[RPBE//rev-vdW-DF2] the reaction SiH2I2* → SiH2I* + I* on Si-terminated tetragonal MoSi2(112) (remark: not checked against measurements): ΔE_r (each adsorbed species calculated separately) = -1.36 eV
[r2SCAN on r2SCAN+rVV10 geometries] (OH + H)/Si(100)-(2×1) (one pair per dimer, all OH on one side of the row), C atom (in C3H7O; bonded to H, O and 2 C) of reacted acetone (turned into C3H7O (with H from the slab, on Si)), 0.85 nm⁻² coverage (remark: other products may be lower): C Bader charge (ground state) = 0.51 e, QTAIM charge of C in the presence of the core hole, including the hole's charge = -0.58 e, extra electrons in the adsorbate's Bader volumes with the core hole relative to the ground state (overestimate of charge transfer) = 0.17
[ωB97M-V//ωB97X-D3(BJ)] gaseous InMe3(C2H4), name: (ethylene)trimethylindium: energy change on structural relaxation of the cation after vertical ionization = -1.05 eV
[r2SCAN+rVV10] hydrogenated a-C containing 36 atom % H (C96H54 supercell), reaction C=C + HF → C(F)-CH of one molecule with one C=C bond, at one 1.32 Å bond picked as typical, with the attacked C bonded to 3 C, and the double bond's other C to 3 C at angles of 116° and 126° to the bond (remark: not checked against measurements; the glass is a bond-switching model): relative energy ΔE of the reactant complex (free gas + empty glass = 0) = -0.56 eV
[HSE06] ZrHfO4 in Pc, No. 7, titanium substitutional on hafnium, polar orthorhombic phase, Hf and Zr in alternate (001) planes, charge +2, spin 1, about C1 symmetry, nucleus: Ti with 7 O at 1.90 to 2.21 Å, part of the defect, 2.21 Å from the atom with the most spin (remark: not checked against measurements; a lower, rearranged state exists): quadrupole coupling constant eQV_zz/h for titanium-47 = 31.9 MHz, η_Q = 0.14
[r2SCAN on r2SCAN+rVV10 geometries] fluorinated monoclinic HfO2(-111) with a surface F density of 18.3 × 10¹⁴ cm⁻², intact adsorbed EtSH, 0.76 nm⁻² coverage (remark: the surface is metastable, as it has a lower form; a bond of the surface opens): adsorption-induced vacuum level shift ΔE_vac (relative to the surface without adsorbate) = -0.62 eV
[PBEsol] (101)-oriented alpha-cristobalite SiO2 with 4.9 Q3 Si-OH surface sites per nm², band of the Si-O stretch of OH bonded to Si (mixed with the motion of the slab's own bonds; bend of OH bonded to Si; the higher in wavenumber of 2 such; one mode per cell), A_cell = 1.6 nm²: d_avg of the bonds involved in the stretching mode = 1.641 Å
[LDA on PBEsol geometries] Mo2N in I4_1/amd, No. 141, aluminum atoms randomly occupying molybdenum lattice sites, 6.2 defects per 100 lattice sites, i.e. 9% of the Mo sublattice (remark: the perfect host distorts too; even the perfect host changes shape in PBEsol, so it may not keep this structure): N(E_F) = 0.53 states/(eV atom)
[ωB97M-V//ωB97X-D3(BJ)] gaseous GeMe, name: methylgermanium: proportion of Ge 4p character in the vertically ionised molecular orbital = 94 %, root-mean-square radius of the orbital emptied on vertical ionisation = 1.7 Å
[r2SCAN] InGaZnO4 (amorphous, quench rate = 3 K/ps), O atom (bonded to 1 In, 1 Ga and 1 Zn at 1.84 to 2.22 Å), undefected host, quenched structure no. 3 (remark: such values missed their lab check; a learned potential made the glass): nuclear quadrupole coupling constant C_Q of ¹⁷O = -2.85 MHz, asymmetry parameter η of the electric field gradient tensor = 0.63
[rev-vdW-DF2] a 4-atom Au cluster on monolayer 1T-HfS2, lowest form found, unreacted with the surface (remark: the same calculation in r2SCAN+rVV10 missed its lab check; rests on an intact structure that is metastable against reacting with the surface): energy gain per atom on clustering of isolated adatoms (positive if clustering is favorable) = 0.97 eV, adatom detachment energy (one atom, final state an isolated adatom) = 1.17 eV
[transition-state theory on r2SCAN+rVV10] bare Ru(0001), reaction [CH3O3S]* + Ru(tmm)(CO)3 → [CH3O3S]Ru(tmm)(CO)2* + CO (Ru(tmm)(CO)3 = tricarbonyl(trimethylenemethane)ruthenium) at a full inhibitor layer of methanesulfonic acid (bound by MeSO3H → CH3SO3* + ½ H2; 5.7 per nm²), 1.57 nm² cell, gas at 10 Pa (remark: not checked against measurements; a product has no bond to the surface, and might desorb; an unconfirmed saddle; with estimated vibrations): log10 of the rate constant of the reverse reaction in s⁻¹ at 250 °C = 4.6
[ωB97M-V/SMD//B3LYP-D4] the aqueous cleavage of the Ge-O bond of GeH3-OH by H2O2 (keeping its O-O bond), 3 further explicit waters, etchant at 1 mol/L, associative path (remark: this method missed its lab check): electronic energy of the reactant complex relative to the isolated reactants = -29.0 kJ/mol, ΔE_elec of TS1 (Ge–O formation, 4 H transfers) vs. separated reactants = 46.8 kJ/mol, electronic energy of INT (adduct) relative to infinitely separated reactants = -15.8 kJ/mol, electronic energy of the post-reaction complex with respect to the separated reactants = -27.9 kJ/mol
[LDA on r2SCAN+rVV10 geometries] In substituting for Li at a (11-20)-oriented 180° domain wall in R3c LiNbO3, Y wall, defect charge +2, fractional position (0.25, 0.25, 0.25) in the non-polar parent's rhombohedral cell, areal density one defect per 82 Å² (remark: not checked against measurements; uncorrected for its images' field, which can attract the wall): activation energy for the domain wall to step through the defect (easier direction) = 0.338 eV, energy barrier for the DW to step through the point defect, hard direction of motion = 0.347 eV, largest overall uphill energy for the domain wall to get past the defect, easier of the two directions = 0.445 eV, ΔE_barrier for the DW to pass the defect, overall, harder direction = 0.456 eV
[ωB97M-V/SMD//B3LYP-D4] TS1 of Si-N scission by H3PO4(aq) (silicon nitride modeled as the cluster Si(NHSiH3)(NH2)2-NH2), 3 further explicit waters, etchant at 1 mol/L, associative path; at this point: Si-O forms: Wiberg bond order between the central Si and the leaving N = 0.52, IAO atomic charge at the Si centre = 1.75 e, leaving N atom charge (IAO) = -0.78 e, WBI of the forming Si–O bond = 0.17
[HSE06 on r2SCAN geometries] amorphous In-Ga-Zn oxide (In:Ga:Zn = 1:1:2), O atom (bonded to 1 In, 1 Ga and 1 Zn; to 1 In, 1 Ga and 2 Zn without the defect; 3.25 Å from the defect) at interstitial H (charge -1; as a hydroxyl; nearest metals Ga at 2.4 Å, In at 2.6 Å, Zn at 2.9 Å, Ga at 3.1 Å and Ga at 3.3 Å) (remark: such values missed their lab check; a learned potential made the glass; metals trap two of the electrons, and in HSE06 such forms are almost never as stable as charge +1; includes a lasting rearrangement of the glass; the sign means little, as η is near 1): nuclear quadrupole coupling constant C_Q of ¹⁷O = 4.50 MHz
[DD-RSH-CAM] rhombohedral GeTe, titanium interstitial (remark: a lower state may be missing; spin-orbit coupling matters here, and is left out; a less sure level; may be too deep; less sure for a partly filled d or f shell; a charge may not be stable; this method missed its lab check): (2+/1+) CTL above the VBM = 0.46 eV, (2+/1+) CTL below the CBM = 0.08 eV, (1+/0) CTL above the VBM = 0.50 eV, donor ionization energy (1+/0) = 0.04 eV
[RPBE on r2SCAN geometries] Nb in Im-3m, No. 229, Sb solute atom at an Nb lattice site, coherent TB on (112),, with an in-plane translation away from the ideal structure (remark: not checked against measurements; the reference site may not be converged): E_seg at the site nearest the fault plane, negative for binding = -0.076 eV
[ωB97M-V//r2SCAN+rVV10] SiH3(NEt2) adsorbed on hydroxylated α-Al2O3(0001), with 15.3 bridging OH per nm², coverage 0.73 per nm², intact (remark: not checked against measurements): E_ads (negative for stable adsorption) = -0.79 eV
[PBE0-D3(BJ)//ωB97X-D3(BJ)] gas-phase CH3OH activation by CuCl through oxidative addition to yield CuH(CH3O)Cl (remark: the same calculation in ωB97M-V missed its lab check on transition metals' reaction enthalpies; a species has a lower, rearranged form; a species is a high-lying triplet, not what would really form): enthalpy change from reactants to products at 298 K = 191.3 kJ/mol
[rev-vdW-DF2] surface reaction Al(CH3)2* + CuCl* ⟶ Al(CH3)2Cl* + Cu* on the Al-terminated (001) slab of θ-phase CuAl2 (remark: this method missed its lab check; the saddle is only one stage's, and another may be higher; a lower minimum lies just before the saddle; DFT didn't follow the whole path): activation barrier from reactants adsorbed at infinite separation = 0.04 eV
[HSE06] interstitial C near the interface of SiO2 on the polar faces of 4H-SiC, 0.9 Å into the amorphous SiO2 from interface 1, the Si face, (0001), of 4H-SiC against SiO2, bonded to 1 C + 1 O + 1 Si at charge +2, bonded to 1 C + 2 Si at charge -2 (remark: one site in one model; the defect moves or rebonds away from this site): net spin moment of the cell at charge -1 = 1 Bohr magnetons, closest-neighbor bond length of the C atom, to another C, charge state -1 = 1.353 Å, IAO charge on the carbon atom (q = -1) = -0.55 e, Hirshfeld spin moment of the Si atom carrying the most spin, charge state -1 = 0.56 Bohr magnetons
[PBEsol] W5Si3 in I4/mcm, No. 140, native tungsten interstitial (remark: not checked against measurements; its lowest form is W on Si's site plus Si interstitial): effective defect formation energy in the stoichiometric compound at 300 °C = 5.12 eV, pair binding energy for W on Si's site and Si interstitial (positive = bound) = 0.68 eV
[r2SCAN with half a core hole] amorphous In-Zn-O with In:Zn = 1:3, O atom (of those within 4 Å) whose 1s level changes most at an O vacancy (charge +2) (remark: such values missed their lab check; a learned potential made the glass; some sites include a lasting rearrangement of the glass): chemical shift of the O K-edge NEXAFS onset from the same atom's defect-free value, mean across the 4 sites with 2 In and 2 Zn in the first coordination shell = -0.24 eV, chemical shift of the O K-edge NEXAFS onset from the same atom's defect-free value, mean across the 6 sites with 1 In and 3 Zn in the first coordination shell = 0.10 eV, shift of the onset of the O K-edge absorption (relative to the same atom without the defect, mean over the 3 sites where it's bonded to 4 Zn) = -0.50 eV, O K-edge absorption centroid shift relative to the same atom without the defect, averaged over 16 sites = -0.12 eV, O K-edge XAS center-of-mass shift relative to the same atom with no defect (bottom of the range over 16 sites) = -0.42 eV, shift of the intensity-weighted mean energy of the oxygen K-edge absorption from the same atom's defect-free value, maximum over 16 sites = 0.27 eV
[a collision-limit estimate on CCSD(T)//PBE0-D3(BJ)] the gas-phase reaction SeCl → Se + Cl (remark: not checked against measurements): upper bound on log10(k∞/s⁻¹) at 200 °C = -12.6, upper bound on log10(k∞/s⁻¹) at 300 °C = -7.8, upper bound on log10(k∞/s⁻¹) at 400 °C = -4.4
[RPBE//rev-vdW-DF2] reaction MoCp(CO)* → Mo(CO)* + (Cp)* on Mo(321) (remark: this method puts whole depositions too far uphill): ΔE_r (each adsorbed species calculated separately) = 0.19 eV
[PBEsol] PbLi3 in Fm-3m, No. 225, structure optimized with r2SCAN: ballistic conductance per unit area across the (001) plane = 0.578 ×10¹⁵ S/m², ballistic conductance per unit area across the (110) plane = 0.586 ×10¹⁵ S/m², ballistic conductance per unit area across the (111) plane = 0.591 ×10¹⁵ S/m²
[ωB97M-V//ωB97X-D3(BJ)] the gas-phase dissociation SiF4(NHMe2)⁺ (in loosely held pieces) → SiF3(NHMe2)⁺ + F (remark: not checked against measurements): ΔE of dissociation at 0 K = 3.28 eV
[HSE06 (partly with r2SCAN force constants) + T-matrix and Boltzmann transport] MgO in Fm-3m, B on Mg's site, charge +1, B relaxed off the site, no free-carrier scattering, 1e20 defects/cm³ (remark: the same calculation in r2SCAN missed its lab check on dopants that give free carriers): average mass-only phonon-defect scattering rate at 2 THz = 0.027 ns⁻¹, average mass-only phonon-defect scattering rate at 3 THz = 0.14 ns⁻¹, average mass-only phonon-defect scattering rate at 4 THz = 0.43 ns⁻¹, average mass-only phonon-defect scattering rate at 6 THz = 2.2 ns⁻¹, average mass-only phonon-defect scattering rate at 8 THz = 9.2 ns⁻¹, average mass-only phonon-defect scattering rate at 12 THz = 15 ns⁻¹
[rev-vdW-DF2] elementary step MoOBr3* + * → MoOBr2* + Br* on Mo3Si(110) with Si termination (remark: this method missed its lab check; no saddle, as the path falls straight to the products): top of the proposed energy profile, referenced to the adsorbed reactant = 0.02 eV
[ωB97X-D3(BJ) (ωB97X-V for some structures)] the gas-phase oxidative addition Ru(PhEt) + NH3 → RuH(PhEt)(NH2), PhEt: ethylbenzene: ΔS_r(T = 298 K, P = 1 bar) = -165.6 J/(mol K), vibrational zero-point term in Δ_rH = 6.6 kJ/mol
[r2SCAN molecular dynamics] graphite(0001) slab, one impact of a neutral 14 eV Ar atom, target at 0 K, bombarded at 45° to the normal, line of incidence 1.90 and 0.92 Å from two C atoms in the top surface plane (remark: not checked against measurements; one trajectory, not a mean): number of substrate bonds left broken = 0.00